Computed values

Compound; System; Theory; Remark; Result
pair of neutral Mn and La atoms in vacuum; lowest electronic state found, spin-unrestricted; scalar-relativistic LDA; unlike r2SCAN's; "net number of unpaired spins (0.4 Å apart) 2; net number of unpaired spins (1.6 Å apart) 0.00"
an isolated pair of neutral Ge and Pd atoms; lowest electronic state found, spin-unrestricted; scalar-relativistic MP2; unlike r2SCAN's; net number of unpaired spins (1.3 Å apart) 0.00
pair of neutral H and Y atoms in vacuum; lowest electronic state found, spin-unrestricted; scalar-relativistic MP2; unlike r2SCAN's; "net number of unpaired spins (0.25 Å apart) 2; net number of unpaired spins (0.3 Å apart) 2; net number of unpaired spins (0.45 Å apart) 0.00; net number of unpaired spins (0.5 Å apart) 0.00"
pair of neutral Ga and Rh atoms in vacuum; lowest electronic state found, spin-unrestricted; scalar-relativistic ωB97M-V; unlike r2SCAN's; net number of unpaired spins (0.3 Å apart) 2
pair of neutral Be and Al atoms in vacuum; lowest electronic state found, spin-unrestricted; scalar-relativistic CCSD(T); unlike r2SCAN's; net number of unpaired spins (1.8 Å apart) 1
pair of neutral Ru and Hg atoms in vacuum; lowest electronic state found, spin-unrestricted; scalar-relativistic Hartree-Fock; unlike r2SCAN's; "net number of unpaired spins (0.7 Å apart) 2; net number of unpaired spins (0.8 Å apart) 2; net number of unpaired spins (1.2 Å apart) 4; net number of unpaired spins (1.3 Å apart) 4; net number of unpaired spins (1.6 Å apart) 4; net number of unpaired spins (1.8 Å apart) 4"
pair of neutral He and Ba atoms in vacuum; lowest electronic state found, spin-unrestricted; scalar-relativistic r2SCAN; spin-contaminated, so the true ground state's may differ; "net number of unpaired spins (0.1 Å apart) 2; net number of unpaired spins (0.5 Å apart) 0.00; net number of unpaired spins (0.6 Å apart) 0.00; net number of unpaired spins (3.75 Å apart) 0.00"
pair of neutral Co and Ba atoms in vacuum; lowest electronic state found, spin-unrestricted; scalar-relativistic r2SCAN; -; "net number of unpaired spins (0.3 Å apart) 3; net number of unpaired spins (0.35 Å apart) 1; net number of unpaired spins (0.4 Å apart) 1; net number of unpaired spins (0.5 Å apart) 3; net number of unpaired spins (0.6 Å apart) 1; net number of unpaired spins (0.7 Å apart) 1"